Simulation summary

According to HISS, the (001) surface plane of RbSnCl₃ (rubidium tin trichloride) (P2₁/m, no. 11) (7.8 Å film) (remark: doubtful: it includes the strain energy of another functional's geometry) has a surface energy of 0.04 J/m2.

At the MACE-MPA-0+D3(BJ) (machine-learned potential) level, Mg₃OSe₅Zn₃ (R32, no. 155) (remark: doubtful: the cell and its end members may not have kept one structure) shows an energy of mixing from MgZnO2 and MgZnSe2 in the P-6m2 structure of 117.6 meV/atom.

According to HSE06, Ga₃Nb₃Sb₃Ti₇ (P6̄2m, no. 189) has a density of states within about 0.4 eV of the Fermi level of 0.587 states/eV per atom.

At the PBEsol level, Sr2Mg5Si3 (Cmm2) shows a density of states within about 0.4 eV of the Fermi level of 0.305 states/eV per atom.

According to PBEsol, Nb substituting for V in Ba2VS4 (I4/mmm) (1 in 5) has a substitution energy of -1.03 eV.

According to LDA, SeZr (I4₁md, no. 109) (remark: doubtful) has an extinction coefficient at 589 nm of 2.458.

At the PBEsol level, the (010) surface plane of As₂Ga₂InSb (Cm, no. 8) (10.5 Å film) shows an ionization energy of 4.81 eV.

According to SevenNet-l3i5 (machine-learned potential), AlCaZn (Imm2, no. 44) has a formation energy of -0.33 eV/atom.

At the LAK level, the (112̄0) surface plane of B₂PSb (R3m, no. 160) (8.6 Å film) shows a calculated smallest direct gap of 0.796 eV.

At the LDA level, Rb2VF4 (I4/mmm) shows a largest spin moment on one atom of 2.628 μB.

According to HSE12s, the (110) surface plane of Fe₅PdPt₄ (P2/m, no. 10) (6.9 Å film) has a density of states within about 0.2 eV of the Fermi level of 0.260 states/eV per atom, a spin polarisation near the Fermi level of 0.00 % and a largest spin moment on one atom of 3.638 μB.

At the HSE06 level, N₂NbOY (Pmc2₁, no. 26) shows a formation energy of -1.96 eV/atom.

At the r2SCAN level, a Ge-on-Ga substitution in Ga₂PTi₆ (P6̄2m, no. 189) (1 in 6) shows a density of states within about 0.4 eV of the Fermi level of 0.782 states/eV per atom.

According to r2SCAN, Nb substituting for Ti in TiGa6 (P63/mmc) (1 in 6) has a lattice constant a of 5.559 Å, a lattice constant c of 8.890 Å, a mean distance from the doped site to its 12 nearest neighbours of 2.786 Å and a change in volume per atom of 0.321 %.

At the r2SCAN level, Ru₂WZn (P4/mmm, no. 123) shows a formation energy of -0.12 eV/atom.

At the HISS level, the (001) surface plane of CsBH₄ (cesium borohydride) (F4̄3m, no. 216) (7.2 Å film) shows a calculated band gap of 7.20 eV.

At the rev-vdW-DF2 level, the (101̄0) surface plane of AlSc₂Zn₃ (P6₃/mmc, no. 194) (13.6 Å film) shows a work function of 3.71 eV.

At the PBEsol level, a neutral Ge vacancy in Nb2Ge (I4/mcm) (24-atom cell) shows a density of states within about 0.4 eV of the Fermi level of 0.777 states/eV per atom.

According to HSE06, a neutral Y-on-Sn antisite in La3Y2Sn3 (P63/mcm) (32-atom cell) has a density of states within about 0.4 eV of the Fermi level of 0.749 states/eV per atom.

At the r2SCAN+rVV10 level, a F-on-S substitution in 1T-titanium disulfide (P3̄m1, no. 164) (1 in 18) shows a calculated widest gap near the Fermi level of 0.366 eV and a calculated gap between filled and empty levels of 0.000 eV. As measured, undoped TiS2 (P-3m1) has a band gap of 0.2 eV (approximate, degenerate semiconductor).

According to PBEsol, Co₂Fe₂Ni₂PdPt (P2/m, no. 10) has a density of states within about 0.4 eV of the Fermi level of 0.931 states/eV per atom, a spin polarisation near the Fermi level of -59.45 %, a largest spin moment on one atom of 2.818 μB and an energy of mixing from CoFePdNi and CoFePtNi in the P2/m structure of -1.204 meV/atom.

At the MACE-MPA-0 (machine-learned potential) level, Cd₂Fe₇MnTa₂ (Pm, no. 6) shows a formation energy of 0.01 eV/atom.

At the r2SCAN level, a 2D slab of Mo₂NbSSe₅ shows a work function of 5.60 eV.

According to HSE06, a neutral O vacancy in Y4In2O (I4/mmm) (35-atom cell, from the pure elements) (remark: doubtful: it includes the strain energy of another functional's geometry) has a formation energy of 6.12 eV.

At the r2SCAN level, the neutral As self-interstitial in AlAsGa₃N₃ (Pm, no. 6) (32-atom cell) shows a largest shift of a host atom of 3.184 Å.

According to r2SCAN+D3(BJ)+SOC, a Sc-on-Zr substitution (next to 5 Rh and 3 Ru) in Rh₂RuZr₃ (P3̄m1, no. 164) (1 in 18) has a density of states within about 0.4 eV of the Fermi level of 0.799 states/eV per atom.

At the EAM (force field) level, the (311) surface of L12 Ni3Fe (Pm-3m) (5.3 Å film) shows a surface energy of 2.06 J/m2.

According to PBEsol, Ba₆CaMg (I4/mmm, no. 139) has a calculated band gap of 0.00 eV.

According to r2SCAN, a neutral Au vacancy (12-fold site) in Al₂Au₃ (R3̄m, no. 166) (35-atom cell) has a mean outward shift of the defect site's first shell of neighbours of -0.012 Å and a largest shift of a host atom of 0.151 Å.

According to PBEsol, a 2D slab of In₂STe (remark: doubtful) has an ionization energy of 5.63 eV.

At the r2SCAN+rVV10 level, the (112̄0) surface plane of PbSnO₃ (lead metastannate) (R3̄c, no. 167) (11.6 Å film) shows an electron affinity of 4.22 eV.

According to r2SCAN, a Ni-on-Co substitution in CoSn₂ (cobalt distannide) (I4/mcm, no. 140) (1 in 8) has a lattice constant a of 6.313 Å, a lattice constant c of 5.446 Å, a mean distance from the doped site to its 10 nearest neighbours of 2.733 Å and a change in volume per atom of 0.414 %.